Calculated properties

Formula & Space group & Functional & Colour CIELAB (L*) & Colour CIELAB (a*) & Colour CIELAB (b*) & Colour CIELAB (C*) \\
\hline
Y₂Ru₂Al & Cmce, #64 & r²SCAN & 77 & 2 & -1 & 3 \\